Simulation summary

C + Zr system (two neutral atoms in free space), lowest state found, E(AB) − E(A) − E(B) by scalar-relativistic CCSD(T) (remark: not checked against measurements; less sure, as one determinant describes the pair poorly) => potential energy of interaction with the atoms 0.9 Å apart 63.00 eV
O + Kr system (two neutral atoms in free space), lowest state found, E(AB) − E(A) − E(B) by scalar-relativistic ωB97M-V (remark: not checked against measurements) => potential energy of interaction with the atoms 2.8 Å apart 0.020 eV
V + Xe system (two neutral atoms in free space), lowest state found, E(AB) − E(A) − E(B) by scalar-relativistic ωB97M-V (remark: not checked against measurements) => potential energy of interaction with the atoms 0.7 Å apart 649.9 eV, potential energy of interaction with the atoms 0.8 Å apart 412.6 eV, potential energy of interaction with the atoms 0.9 Å apart 273.4 eV, potential energy of interaction with the atoms 1 Å apart 183.0 eV, potential energy of interaction with the atoms 1.1 Å apart 121.8 eV, potential energy of interaction with the atoms 1.2 Å apart 82.52 eV
Ne + As system (two neutral atoms in free space), lowest state found, E(AB) − E(A) − E(B) by scalar-relativistic ωB97M-V (remark: not checked against measurements) => potential energy of interaction with the atoms 1 Å apart 51.54 eV, potential energy of interaction with the atoms 1.1 Å apart 32.02 eV, potential energy of interaction with the atoms 1.2 Å apart 20.48 eV, potential energy of interaction with the atoms 1.3 Å apart 13.52 eV, potential energy of interaction with the atoms 1.4 Å apart 9.224 eV, potential energy of interaction with the atoms 1.5 Å apart 6.520 eV